- amorphous SiO2 with 4.1 OH per nm², reaction O-H* + Ru(tmm)(CO)3 → O-Ru(CO)3(tmm·H)* (Ru(tmm)(CO)3 = tricarbonyl(trimethylenemethane)ruthenium) at a full inhibitor layer of tris(dimethylamino)(methyl)silane (bound by SiMe(NMe2)3 + H* → SiC5H15N2* + C2H7N; 1.4 per nm²), 1.45 nm² cell, gas at 10 Pa: transition-state theory on rev-vdW-DF2//r2SCAN+rVV10 (remark: not checked against measurements; from a constrained structure, not a true saddle; one patch of a glass that a learned potential made; the product can fall back, so it assumes a further step that takes 1 s; the slab has a lower form; with estimated vibrations) log10 of the net rate per site in s⁻¹, ignoring competing reactions (150 °C) -15.6, log10 of the net rate per site in s⁻¹, ignoring competing reactions (250 °C) -15.4, log10 of the net rate per site in s⁻¹, ignoring competing reactions (350 °C) -15.2